Simulation summary

- sigma-9 (221)[1-10] symmetric tilt grain boundary in bcc Mo containing Cu, Γ = 1/0.89 atoms/nm²: DFT (r2SCAN) (remark: this method missed its lab check) impurity segregation energy from substitutional solution in bulk molybdenum, energetically most favourable site (negative if bound) -1.52 eV
- amorphous InGaZnO4, O atom (bonded to 1 In, 1 Ga and 1 Zn; 2.93 Å from the defect) at an O vacancy (charge +2; the missing O was bonded to 1 In, 2 Ga and 1 Zn; nearest metals Ga at 2.2 Å, Ga at 2.2 Å, In at 2.3 Å, Zn at 2.7 Å and In at 3.3 Å): DFT (r2SCAN) (remark: not checked against measurements; a learned potential made the glass; without the cell's charged background, about 0.2 eV higher per unit of positive charge; with the core hole its sign may differ) O 1s BE shift (initial state only) vs. mean O BE of the defect-free film 0.23 eV, initial-state O 1s core-level shift (CLS) from the same atom's binding energy in the pristine structure 0.37 eV
- slab of Si(001) with an otherwise unterminated 2×1 surface, band of the symmetric Si-H stretch of SiH2 bonded to Ge and Si (one mode per cell) at the reacting site before the step SiH2* → SiH* + H* (bridging neighbouring atoms of two dimers in one row (Si and Ge)), computational cell 2.4 nm² in area: r²SCAN+rVV10 (remark: not checked against measurements; this method's intensities are noisy on Si and Ge, and weak ones by twofold or more) integrated IR absorption intensity per cell, polarised along the surface normal 30 km/mol
- clean (111) surface of bixbyite In2O3, reaction In(CH3COO)2* + CH3COOH(g) → In(CH3COO)3* + H* (on O) at a top In atom (originally bonded to 5 O), periodic surface cell, 1.78 nm² in area: rev-vdW-DF2//r²SCAN+rVV10 (remark: not checked against measurements; a state may be metastable) ΔE_uptake of the ligand -1.44 eV
- rearranged model of amorphous SiO2 with OH termination in which fluorine replaces 0.7 OH groups per square nanometer, periodic surface cell, 1.45 nm² in area: r²SCAN+rVV10 (remark: from a provisional projection; one patch of a glass that a learned potential made) ⟨ICOHP⟩ of intact Si–O back bonds, before modification, surface Si sites taking up 1 added F -8.80 eV, mean ICOHP of remaining silicon–oxygen back bonds after the modification at surface Si attached to 1 added F -9.00 eV
- ZrCl4 adsorbed on clean Ge(100)-(2×2), primitive cell, buckled dimers, non-dissociative adsorption, θ = 0.78 nm⁻²: HSE06-D3//r²SCAN+rVV10 (remark: the same calculation in r2SCAN+rVV10 missed its lab check) binding energy to the surface (negative if bound) -1.49 eV
- hydroxylated monoclinic HfO2(-111), with 2.3 terminal OH and 2.3 bridging OH per nm², C atom (bonded to O and 2 C, and to O of the surface) of intact adsorbed hexafluoroacetylacetone (enol), coverage 0.76 per nm²: r²SCAN on r²SCAN+rVV10 geometries (remark: at best metastable, as a reacted form is lower; a bond of the surface opens) net Bader charge of the carbon atom in the ground state 1.17 e, net Bader charge of the core-ionized carbon atom, core-hole charge included 0.03 e, increase in the adsorbate's Bader electron population with the core hole (an overestimate of the charge transfer) 0.67
- (Mg, Hf) co-doped layered hexagonal GaN with 4.17% Mg and 4.17% Hf on the cation sites, layers held flat, fully relaxed Ga44Mg2Hf2N48 supercell, one special quasi-random structure: DFT-LDA (remark: not checked against measurements) a 3.307 Å, c-axis lattice constant 4.642 Å